[r²SCAN] Si9C8As in R3m, distant dopant pair (remark: doubtful): pairwise interaction energy ΔE_int (positive = repulsive) = -1.143 eV
[DFT-LDA] Si9C8N in Cm, close pair (remark: doubtful): pairwise interaction energy ΔE_int (positive = repulsive) = 0.144 eV
[PET-OMat-S (machine-learned potential)] Th4Al7Zn in P2/m, distant dopant pair: pairwise interaction energy ΔE_int (positive = repulsive) = 0.007 eV
[PET-OMat-S+D3(BJ) (machine-learned potential)] Zn16Ga2Se3S6Te9 in Cm, distant dopant pair: pairwise interaction energy ΔE_int (positive = repulsive) = -0.506 eV
[GGA-PBE] Sb4PTe5, sheet, far pair (remark: doubtful): pairwise interaction energy ΔE_int (positive = repulsive) = -0.081 eV
[Tersoff (force field)] BC8, 2D form, distant dopant pair: pairwise interaction energy ΔE_int (positive = repulsive) = -0.056 eV
[GGA-PBEsol] Sc9Al6C2N13 in Cm, short dopant–dopant distance (remark: doubtful: the reference from which the result counts may be unsound): pairwise interaction energy ΔE_int (positive = repulsive) = -0.697 eV
[r²SCAN+D3(BJ)] Sn9Se16Cl2 in R3m, distant dopant pair (remark: doubtful): pairwise interaction energy ΔE_int (positive = repulsive) = 0.106 eV
[GGA-PBEsol] Ga7FeSe8 in Cm, distant dopant pair (remark: doubtful: it includes the strain energy of another functional's geometry): pairwise interaction energy ΔE_int (positive = repulsive) = -0.142 eV
[PET-MAD-S 1.6+D3(BJ) (machine-learned potential)] Ga15Ge2As10Sb3 in P1, distant dopant pair: pairwise interaction energy ΔE_int (positive = repulsive) = 0.191 eV
[PBE+D3(BJ)] Ta2Pt2S5ClSe2 in P3m1, distant dopant pair (remark: doubtful: the reference from which the result counts may be unsound): pairwise interaction energy ΔE_int (positive = repulsive) = -1.062 eV
[GGA-PBEsol] Ag8Br2SI5 in Cm, short dopant–dopant distance (remark: doubtful): pairwise interaction energy ΔE_int (positive = repulsive) = -0.053 eV